Formula; System; Theory; Remark; Result
HCl at the mono-F-terminated Si(111) surface, one F per topmost Si; coverage 0.87 per nm², intact; CCSD(T)-corrected RPA+rSE//r2SCAN+rVV10; "not checked against measurements; an idealized termination"; energy of adsorption, negative when adsorption is favorable -0.10 eV
Si2Cl6 adsorbate on a bare m-ZrO2(-111) slab; coverage 0.75 per nm², intact; ωB97M-V//r2SCAN+rVV10; "not checked against measurements; at best metastable, as a reacted form is lower in r2SCAN+rVV10"; energy of adsorption, negative when adsorption is favorable -2.24 eV
OH(ads) on a-SiO2, Si-CH3 site density 4.1 /nm²; coverage 0.69 per nm², intact; r2SCAN+rVV10; "not checked against measurements; one small patch, and a learned potential made the glass; at best metastable, as a reacted form is lower in r2SCAN+rVV10; a bond of the surface opens"; energy of adsorption, negative when adsorption is favorable -1.42 eV
atomic S adsorbed on fluorinated α-Al2O3(0001), with 15.3 bridging F per nm²; coverage 0.73 per nm²; RPBE-D3//r2SCAN+rVV10; not checked against measurements; energy of adsorption, negative when adsorption is favorable -0.13 eV
Al(C2H5)2F adsorbed on Al-terminated Al3Ta(110); -; RPBE//rev-vdW-DF2; the same calculation in rev-vdW-DF2 missed its lab check; "E_ad (negative = bound) -0.67 eV; reaction energy to form it from solid aluminum and gaseous CH4, HF and H2 1.26 eV"
HBr-adsorbed hydroxylated wurtzite ZnO(0001) slab with 5.6 bridging OH/nm²; coverage 0.92 per nm², intact; RPBE-D3//r2SCAN+rVV10; "not checked against measurements; the slab has an unscreened polarization field; at best metastable, as a reacted form is lower in r2SCAN+rVV10; a bond of the surface opens"; energy of adsorption, negative when adsorption is favorable -0.20 eV
SiMeCl3 adsorbed on Ru(0001), with a quarter layer of O in hcp hollows (2×2); coverage 0.99 per nm², intact; vdW-DF2; "not checked against measurements; at best metastable, as a reacted form is lower in r2SCAN+rVV10"; energy of adsorption, negative when adsorption is favorable -0.55 eV
BuPO3H2 adsorbed on hydroxylated anatase TiO2(001), with 4.7 terminal OH per nm²; coverage 0.78 per nm², intact; ωB97M-V//r2SCAN+rVV10; "not checked against measurements; the real surface's reconstruction is left out"; energy of adsorption, negative when adsorption is favorable -1.78 eV
Hf(NEt2)4 adsorbed on bare Mo(110); coverage 0.65 per nm², intact; r2SCAN+rVV10; this method missed its lab check; energy of adsorption, negative when adsorption is favorable -3.12 eV
Al(iPr-amd)Cl2/CoAl(110) (Al/Co termination); iPr-amd: N,N'-diisopropylacetamidinate; RPBE//rev-vdW-DF2; "the same calculation in rev-vdW-DF2 missed its lab check; the program warned about an electronic state"; "E_ad (negative = bound) 1.04 eV; ΔE_form, energy zero set by solid Al and CH4, NH3, HCl and H2 gases 5.99 eV"
NH3 adsorbed on fluorinated hexagonal La2O3(0001), with 15.0 F per nm²; coverage 0.83 per nm², intact; r2SCAN+rVV10; "not checked against measurements; one of several forms of this termination; the surface is metastable, as it has a lower form"; energy of adsorption, negative when adsorption is favorable -0.93 eV
thiophene adsorbed on bare Cu2O(111); coverage 0.81 per nm², intact; RPBE-D3//r2SCAN+rVV10; not checked against measurements; energy of adsorption, negative when adsorption is favorable -1.44 eV
Ni(Me-amd)2 adsorbed on Si-terminated NiSi2(111); Me-amd: N,N'-dimethylacetamidinate; rev-vdW-DF2; this method missed its lab check; "E_ad (negative = bound) -3.96 eV; reaction energy to form it from solid nickel and gaseous CH4, NH3 and H2 6.48 eV"
TiF4 adsorbed on Si-terminated C54-TiSi2(111) precovered with 17.6 Ti per nm²; 1.36 nm² cell; r2SCAN+rVV10//rev-vdW-DF2; "the same calculation in rev-vdW-DF2 missed its lab check on clean surfaces; the program warned about an electronic state"; E_ad (negative = bound) -4.99 eV
CH3N(CH3)CH2C(CH3)O* on Al/Ni-terminated NiAl(110); -; optB88-vdW//rev-vdW-DF2; the same calculation in rev-vdW-DF2 missed its lab check; "E_ad (negative = bound) -1.70 eV; formation energy with CH4(g), H2O(g), NH3(g) and H2(g) as reference species 3.64 eV"
Ir(CH2CHCH2)3 adsorbed on Al/Ir-terminated IrAl(110) precovered with 2.8 CH2CHCH2 per nm²; 1.79 nm² cell; optB88-vdW//rev-vdW-DF2; the same calculation in rev-vdW-DF2 missed its lab check on clean surfaces; E_ad (negative = bound) -0.84 eV
N2 on bare, buckled-dimer Si0.5Ge0.5(100) with p(2×2) periodicity; coverage 0.82 per nm², intact; RPBE-D3//r2SCAN+rVV10; "the same calculation in r2SCAN+rVV10 missed its lab check; one random arrangement of the alloy"; energy of adsorption, negative when adsorption is favorable -0.03 eV
atomic O adsorbed on bare In0.5Ga0.5As(110); coverage 0.69 per nm²; RPBE-D3//r2SCAN+rVV10; "the same calculation in r2SCAN+rVV10 missed its lab check; the alloy is an ordered stand-in; a bond of the surface opens"; "energy of adsorption, negative when adsorption is favorable -4.35 eV; energy of adsorption from half an isolated O2 molecule -1.46 eV"
SiCl3N(C(CH3)(NCH3))(CH3) adsorbed on Si-terminated MnP-type RhSi(011) (axes b < a < c); -; RPBE//rev-vdW-DF2; "the same calculation in rev-vdW-DF2 missed its lab check; a lower, chelated state may have been missed"; "E_ad (negative = bound) 0.26 eV; formation energy with respect to gaseous CH4, NH3, SiH4, HCl and H2 3.20 eV"
Sc(acac)3 adsorbed on Sc/Si-terminated ScSi(010) (axes c < a < b); acac: acetylacetonate; optB88-vdW//rev-vdW-DF2; "the same calculation in rev-vdW-DF2 missed its lab check; the program warned about an electronic state"; "E_ad (negative = bound) -5.84 eV; reaction energy to form it from solid scandium and gaseous CH4, H2O and H2 3.58 eV"
(CH3)3CNH2 bound to the silicon-terminated (10-11) face of hexagonal-phase MoSi2; -; r2SCAN+rVV10//rev-vdW-DF2; the same calculation in rev-vdW-DF2 missed its lab check; "E_ad (negative = bound) -1.37 eV; energy of formation from CH4(g), NH3(g) and H2(g) 1.56 eV"
SiH3OCH(CH2N(CH3)2)(CH3) adsorbed on Cu(111); -; r2SCAN+rVV10//rev-vdW-DF2; "the same calculation in rev-vdW-DF2 missed its lab check; some starts fell apart, so it may be short-lived"; "E_ad (negative = bound) -0.77 eV; formation energy with respect to gaseous CH4, NH3, H2O, SiH4 and H2 3.59 eV"
H2S adsorbed on Ir(111), with a quarter layer of O in fcc hollows (2×2); coverage 0.98 per nm², intact; vdW-DF2; not checked against measurements; energy of adsorption, negative when adsorption is favorable -0.86 eV
adsorbed O atom on the bare (110) surface of GaAs; coverage 0.74 per nm²; r2SCAN+rVV10; "this method missed its lab check; a bond of the surface opens"; "energy of adsorption, negative when adsorption is favorable -4.38 eV; energy of adsorption from half an isolated O2 molecule -1.55 eV"